Computed values

(101)-oriented alpha-cristobalite SiO$_{2}$ with 4.9 Q3 Si-OH surface sites per nm², band of the Si-O stretch of O bonded to Mo and Si (mixed with the Mo-O stretch of O bonded to Mo and Si; one mode per cell) at the reacting site after the step O-MoOCl3* + H2S → O-MoOCl2(SH)* + HCl (earlier: MoOCl4 binds at O-H and loses Cl as HCl), cell area 1.6 nm² by rev-vdW-DF2 (remark: such values missed their lab check in r2SCAN+rVV10; the product may have lower forms) => ν̃_harm 944 cm-1
otherwise H-covered Si(110), band of the antisymmetric Sn-H stretch of SnH3 bonded to Si (one mode per cell) at the reacting site after the step SnH4(g) → SnH3* + H* (at two bonded surface atoms (bare Si and bare Si)), 1.3 nm² cell by rev-vdW-DF2 (remark: the product may have lower forms) => ν̃_harm 1827 cm-1